DFT results

Crystal, Theory, Remark, Harmonic free energy of adsorption at 10 Pa (200 °C) [eV], Harmonic free energy of adsorption at 10 Pa (300 °C) [eV], Harmonic free energy of adsorption at 10 Pa (400 °C) [eV]
AlHCl₂ adsorbed on the Al-terminated Ni₂Al₃(101̄1) surface, optB88-vdW//rev-vdW-DF2, the same calculation in rev-vdW-DF2 missed its lab check on binding energies, -1.17, -0.91, -0.66